Simulation summary

With DFT-r2SCAN, we obtain for Cu substituting for Mo at the coincidence interface of tetragonal MoSi2(110) with Si-terminated 3C-SiC(111) (substituting on the most compressed Mo site, one solute atom per 0.71 nm², matched at 4:9 surface cells, rotated by 0.1°, SiC strained by -2% and -2.3%) (remark: not checked against measurements; an idealized interface, with no sites tried inside the SiC) a segregation energy from substitutional solution in the MoSi2 bulk (negative when the solute is bound) of -0.09 eV. Calculations on an O atom (of a hydroxyl; neighbours Zn at 2.06 Å (which has 4 O), In at 2.11 Å (5 O), Zn at 2.26 Å (5 O); H at 0.978 Å; 0.98 Å from the defect) at interstitial H (charge +1; as a hydroxyl; nearest metals Zn at 2.2 Å, Ga at 2.4 Å, Zn at 2.6 Å, Zn at 2.7 Å and In at 2.7 Å) in InGaZnO4 (amorphous, quench rate = 270 K/ps) (1 eV broadening, energy scale calibrated to ZnO's measured peak) with r²SCAN with half a core hole (remark: not checked against measurements; a learned potential made the glass) yield an O K-edge absorption cross section at the 1st of 3 peaks of 0.84 Mb, an O K-edge XANES peak height (absolute cross section, 2nd of 3 peaks) of 1.20 Mb and an oxygen K-edge X-ray absorption cross section at peak 3 of 3 of 1.00 Mb. Calculations on O vacancy in amorphous Sn–Zn–O with a cation ratio Sn:Zn of 1:2 (24 sampled sites that can trap electrons, Fermi level at the conduction band minimum) with DFT-r2SCAN (remark: a learned potential made the glass; not checked against measurements) yield a percentage of sites whose stable charge state is +2 of 62 % and a percentage of sites whose stable charge state is 0 of 38 %. With HSE06 ΔSCF on r²SCAN geometries, we obtain for an O atom (neighbours Ga at 1.82 Å (which has 4 O), Ga at 1.88 Å (4 O), In at 2.23 Å (6 O); 1.76 Å from the defect) at an O vacancy (charge +2; the missing O was bonded to 1 In and 2 Ga; nearest metals Ga at 1.9 Å, Ga at 2.3 Å, In at 2.5 Å, In at 3.0 Å and Ga at 3.2 Å) in amorphous In-Ga-Zn oxide (In:Ga:Zn = 2:3:1) (remark: not checked against measurements; a learned potential made the glass; without the cell's charged background, about 0.2 eV higher per unit of positive charge) an O 1s core-level binding energy shift relative to the O average in the defect-free film of 0.91 eV.